First-principles data

With SevenNet-l3i5 (machine-learned potential), we obtain for Ba2Mg6Sn3 in P-62m, hexagonal a min. optical phonon freq. at Γ (imag. as negative) of 50.83 cm-1. With PBEsol, we obtain for Ca3Ga3PtSn2 in P-62m, hexagonal a min. optical phonon freq. at Γ (imag. as negative) of 64.48 cm-1. With MACE-MPA-0 (machine-learned potential), we obtain for Al7NiTi4 in Immm, orthorhombic a min. optical phonon freq. at Γ (imag. as negative) of 102.4 cm-1. Calculations on GeO4Ra2 in I4/mmm, tetragonal with PET-MAD-S 1.6 (machine-learned potential) yield a min. optical phonon freq. at Γ (imag. as negative) of 79.35 cm-1. With PET-OMat-S (machine-learned potential), we obtain for CoRhSi2Sr in I-4m2, tetragonal a min. optical phonon freq. at Γ (imag. as negative) of 139.7 cm-1. With SevenNet-0 (machine-learned potential), we obtain for Ag2F8PdSn in P-1, triclinic (remark: doubtful: it relaxed to a cell whose proportions differ from the given one's by over 8%) a min. optical phonon freq. at Γ (imag. as negative) of 21.36 cm-1. Calculations on In2Se5 in I4/m, tetragonal with PBEsol yield a min. optical phonon freq. at Γ (imag. as negative) of 47.34 cm-1, a ⟨ε∞⟩ of 11.41 and a long-wavelength refractive index n∞ averaged over polarisation directions of 3.377. Calculations on Al3As5BGa in Imm2, orthorhombic with PET-MAD-S 1.6 (machine-learned potential) yield a min. optical phonon freq. at Γ (imag. as negative) of 70.61 cm-1. With PET-OMAD-S+D3(BJ) (machine-learned potential), we obtain for ordered Hf0.5Zr0.25Ti0.25Se2 in C2/m, monoclinic a min. optical phonon freq. at Γ (imag. as negative) of 61.17 cm-1. With PET-MAD-S 1.6 (machine-learned potential), we obtain for Ba3Ge4 in Immm, orthorhombic a min. optical phonon freq. at Γ (imag. as negative) of -38.73 cm-1. With EAM (force field), we obtain for Ag2Cu3 in P4/nmm (remark: doubtful: it relaxed to a cell whose proportions differ from the given one's by over 8%) a min. optical phonon freq. at Γ (imag. as negative) of 45.76 cm-1. Calculations on ordered Mg0.2Hg0.6Zn0.2Te in R3m, rhombohedral with MACE-MPA-0+D3(BJ) (machine-learned potential) yield a min. optical phonon freq. at Γ (imag. as negative) of 17.41 cm-1. Calculations on CaLa2Zn in Immm, orthorhombic with PBEsol yield a min. optical phonon freq. at Γ (imag. as negative) of 34.94 cm-1. With PET-MAD-S 1.6 (machine-learned potential), we obtain for BaIr2Sn2 in P4/nmm a min. optical phonon freq. at Γ (imag. as negative) of 42.74 cm-1. With PBEsol, we obtain for V2CoNiSi2 in R-3m a min. optical phonon freq. at Γ (imag. as negative) of 168.1 cm-1. With PBEsol, we obtain for CdCuGaS3 in Cm, monoclinic a min. optical phonon freq. at Γ (imag. as negative) of 57.23 cm-1.